According to transition-state theory on RPBE-D3(0) on r²SCAN+rVV10 geometries, one Cl atom on free-standing monolayer h-BN with a four-atom hole (one B and its three neighbours) (remark: not checked against measurements; bonds of the sheet break open; only between two bound sites, not for getting free; leaving the opening costs more; rough, by a factor of ten or more; no tunnelling) has a log10 of the rate constant in s⁻¹ for crossing the barrier through the sheet from the landing site at 25 °C of -6.6 and a log10 of the rate constant in s⁻¹ for crossing the barrier through the sheet from the landing site at 400 °C of 3.7.
According to transition-state theory on rev-vdW-DF2 on r²SCAN+rVV10 geometries, one H atom on free-standing monolayer h-BN with a vacancy cluster of one B and its three nearest neighbours (remark: not checked against measurements; bonds of the sheet break open; only between two bound sites, not for getting free; leaving the opening costs more; rough, by a factor of ten or more; no tunnelling) has a log10 of the rate constant in s⁻¹ for crossing the barrier through the sheet from the landing site at 25 °C of 10.4 and a log10 of the rate constant in s⁻¹ for crossing the barrier through the sheet from the landing site at 400 °C of 11.9.
According to transition-state theory on RPBE-D3(0) on r²SCAN+rVV10 geometries, one Br atom on free-standing monolayer 1H-MoS2 with one S vacancy in the upper face (remark: not checked against measurements; bonds of the sheet break open; the atom probably desorbs more easily than it passes; rough, by a factor of ten or more; no tunnelling) has a base-10 log of the rate constant for penetrating the sheet in s⁻¹, from the site reached on landing from above, at 25 °C of -122.1 and a base-10 log of the rate constant for penetrating the sheet in s⁻¹, from the site reached on landing from above, at 400 °C of -47.3.
At the transition-state theory on HSE06-D3(BJ) on r²SCAN+rVV10 geometries level, one HF molecule on free-standing graphene with a four-atom hole (one C and its three neighbours) (remark: not checked against measurements; assumes that the spin changes freely; rough, by a factor of ten or more; no tunnelling) shows a log10 of the permeation rate per pore in s⁻¹ from the gas at 1 bar and 25 °C of -30.1 and a log10 of the permeation rate per pore in s⁻¹ from the gas at 1 bar and 400 °C of -10.6.
According to transition-state theory on r²SCAN+rVV10, one Cl atom on free-standing graphene with a divacancy whose 4 rim atoms are replaced by O (remark: not checked against measurements; bonds of the sheet break open; the atom probably desorbs more easily than it passes; rough, by a factor of ten or more; no tunnelling) has a log10 of the rate constant in s⁻¹ for crossing the barrier through the sheet from the landing site at 25 °C of -33.4, a log10 of the frequency factor in s⁻¹ for through-sheet crossing from the as-landed state at 25 °C of 11.9, a log10 of the rate constant in s⁻¹ for crossing the barrier through the sheet from the landing site at 400 °C of -8.1 and a log10 of the frequency factor in s⁻¹ for through-sheet crossing from the as-landed state at 400 °C of 11.9.
According to transition-state theory on rev-vdW-DF2 on r²SCAN+rVV10 geometries, a single P atom interacting with a perfect free-standing monolayer of 1H-MoS2 (remark: not checked against measurements; the atom probably desorbs more easily than it passes; rough, by a factor of ten or more; no tunnelling) has a log10 of the rate constant in s⁻¹ for crossing the barrier through the sheet from the landing site at 25 °C of -39.7 and a log10 of the rate constant in s⁻¹ for crossing the barrier through the sheet from the landing site at 400 °C of -11.1.
According to transition-state theory on HSE06-D3(BJ) on r²SCAN+rVV10 geometries, one S atom on free-standing graphene with a six-atom hole (one ring) whose 6 rim atoms each carry one F (remark: not checked against measurements; the atom probably desorbs more easily than it passes; rough, by a factor of ten or more; no tunnelling) has a log10 of the rate constant in s⁻¹ for crossing the barrier through the sheet from the landing site at 25 °C of -26.0 and a log10 of the rate constant in s⁻¹ for crossing the barrier through the sheet from the landing site at 400 °C of -4.4.
At the transition-state theory on rev-vdW-DF2 on r²SCAN+rVV10 geometries level, one H atom on free-standing single-layer 1H-MoS2 bearing one top-face O-for-S substitution (remark: not checked against measurements; the atom probably desorbs more easily than it passes; rough, by a factor of ten or more; no tunnelling) shows a base-10 log of the rate constant for penetrating the sheet in s⁻¹, from the site reached on landing from above, at 25 °C of -7.9 and a base-10 log of the rate constant for penetrating the sheet in s⁻¹, from the site reached on landing from above, at 400 °C of 3.8.
At the transition-state theory on r²SCAN+rVV10 level, one He atom on free-standing graphene with a divacancy whose 4 rim atoms each carry one H (remark: not checked against measurements; rough, by a factor of ten or more; no tunnelling) shows a log10 of the permeation rate per pore in s⁻¹ from the gas at 1 bar and 25 °C of -27.2, a log10(prefactor/s⁻¹) for single-pore barrier crossing from the gas (p = 1 bar, T = 25 °C) of 5.7, a log10 of the permeation rate per pore in s⁻¹ from the gas at 1 bar and 400 °C of -8.3 and a log10(prefactor/s⁻¹) for single-pore barrier crossing from the gas (p = 1 bar, T = 400 °C) of 6.3.